When Si on C's site near the interface of nitrided SiO2 on the polar faces of 4H-SiC (6.4 Å into the 4H-SiC from interface 1, the Si face, (0001), of 4H-SiC against nitrided SiO2, at a site bonded to 4 Si) is calculated with HISS (remark: one site in one model; the same calculation in HSE06 missed its lab check), the transition level above valence band of 4H-SiC (+2/+1) is 0.00 eV and the transition level above valence band of 4H-SiC (+1/0) is 0.57 eV.
We ran DD-PBE0 on HSE06 geometries on Mg_Zr–Hᵢ in monoclinic zirconia (space group P2₁/c) (charge 0, spin 1/2, about C1 symmetry, nucleus: Zr with 7 O at 2.05 to 2.31 Å, 2.12 Å from the atom with the most spin) (remark: this charge is never the stable one; the isotropic part lacks core polarization) and found that its axial ⁹¹Zr hyperfine coupling b (A∥ = a + 2b) is 0.44 MHz.
When the reaction Si-N + HCl → Si-Cl + H-N of one molecule with one Si-N bond in silicon-rich hydrogenated amorphous silicon nitride (SiN:H) with 13% H (modelled as Si52N56H16) (at one 1.73 Å bond picked as typical, with the attacked Si bonded to 1 H, 2 N and 1 Si, and the leaving N to 3 Si at angles of 108° and 127° to the bond) is calculated with r²SCAN+rVV10 (remark: the glass is a bond-switching model), the zero-point correction to the energy of the molecule beside the bond before it reacts (relative to the free gas and the empty glass) is 0.06 eV.
We ran r²SCAN+rVV10 on one Ar atom in amorphous La2Si2O7 (at one cell's bottleneck, centred 1.72 Å from the nearest atom of the undisturbed glass, closest contact Ar to O 2.69 Å, at the transition state) (remark: a learned potential made the glass; bonds of the glass change; what the saddle joins is unconfirmed; the top is approximate, as no saddle converged) and found that its harmonic wavenumber of the guest with the glass held still (highest mode) is 250 cm-1 and its harmonic wavenumber of the guest with the glass held still (2nd highest mode) is 180 cm-1.
When a Zr atom (bonded to 4 N, and to Si of the surface) of intact adsorbed Zr(NMe2)4 on clean C54-TiSi₂(001) (surface coverage 0.64 nm⁻²) is calculated with r²SCAN on r²SCAN+rVV10 geometries (remark: the thin slab distorts; the surface is metastable, as it has a lower form; a bond of the surface opens), the Bader charge of Zr (ground state) is 2.20 e, the Bader charge of Zr (with the core hole, counting its charge) is 1.84 e and the adsorbate's gain of Bader electrons with the core hole (which overstates the charge transfer) is 1.09.
We ran HSE06 on r²SCAN geometries on interstitial La at the 90° Shockley partial in Si (space group Fd-3m) (Burgers vector 1/6⟨112⟩, line along ⟨110⟩, glide plane (111), core structure: glide set, with the single-period reconstruction, one defect per 15.4 Å of line) (remark: not checked against measurements) and found that its most stable charge state (at the core, Fermi level at mid-gap) is 1 e, its most stable charge state (in the bulk, Fermi level at mid-gap) is 1 e, its transition level above the bulk valence band (+3/+2, at the core) is 0.30 eV, its transition level above the bulk valence band (+2/+1, at the core) is 0.48 eV, its transition level above the bulk valence band (+3/+1, in the bulk) is 0.13 eV and its transition level above the bulk valence band (+1/0, in the bulk) is 0.67 eV.
When an In atom (bonded to 5 O and 1 H; to 5 O without the defect; 2.08 Å from the defect) at an O vacancy holding one H (charge +1; as H on metal; the missing O was bonded to 2 In and 1 Ga; nearest metals Ga at 1.9 Å, In at 2.1 Å, In at 2.7 Å, In at 3.3 Å and In at 3.5 Å) in amorphous ternary oxide containing indium and gallium in a mole ratio of 2 to 1 is calculated with LAK on r²SCAN geometries (remark: such values missed their lab check, which had only other elements; a learned potential made the glass; the sign means little, as η is near 1), the quadrupole coupling C_Q of ¹¹⁵In is 296 MHz.
We ran hybrid DFT (HSE06) on N_O–N_O in HZO (HfZrO₄) (space group Pc) (polar orthorhombic phase, Hf and Zr in alternate (001) planes, charge -1, spin 1/2, on the O site with 2 Hf and 1 Zr at a mean 2.11 Å and the O site with 2 Hf and 2 Zr at a mean 2.19 Å, about C1 symmetry, nucleus: N with 2 Hf at 2.10 to 2.17 Å and 1 Zr at 2.21 Å, part of the defect and with the most spin) (remark: this charge is never the stable one) and found that its net p spin on the atom (in its PAW sphere) is 0.510 electrons.
When the band of the antisymmetric deformation of CH3 bonded to Si (6 modes per cell) at the reacting site before the step O-SiMe3* + Si2Cl6 → O-Si(SiCl3)Cl2* + SiMe3Cl (earlier: SiMe3(NMe2) binds at O-H and loses NMe2 as HNMe2; SiCl3 = trichlorosilyl) on hydroxylated (101) face of α-cristobalite SiO₂ with 4.9 OH nm⁻² present as single silanols (1.6 nm² supercell) is calculated with DFT (PBEsol) (remark: not checked against measurements; rough, from few k-points), the infrared intensity (per cell, summed over both in-plane directions) is 6.3 km/mol.
When H₂O* on cod-precovered Ru(0001) (1.3 cod/nm²) (1.59 nm² cell, cod: 1,5-cyclooctadiene) is calculated with RPBE//rev-vdW-DF2 (remark: the same calculation in rev-vdW-DF2 missed its lab check on clean surfaces), the adsorption energy (negative if bound) is -0.07 eV.
When a Zn atom (bonded to 4 O; 2.86 Å from the defect) at an O vacancy (charge 0; the missing O was bonded to 1 Ga and 2 Zn; nearest metals Zn at 1.3 Å, Ga at 1.6 Å, Ga at 2.8 Å, Zn at 2.9 Å and Zn at 3.4 Å) in amorphous In-Ga-Zn-O (In:Ga:Zn = 1:3:6) is calculated with DFT (r2SCAN) (remark: not checked against measurements; a learned potential made the glass; with the core hole its sign may differ), the initial-state Zn 1s binding-energy shift (relative to its element's mean in the defect-free film) is 0.24 eV and the initial-state Zn 1s binding-energy shift (relative to the same atom without the defect) is 0.30 eV.
We ran DFT (PBEsol) on zinc blende Al₀.₇₅Sc₀.₂₅N co-doped with 8.33% Ca and 8.33% Hf on the cation sites (fully relaxed, single Al₂₈Sc₁₂Hf₄Ca₄N₄₈ SQS) (remark: not checked against measurements) and found that its lattice constant a is 4.606 Å.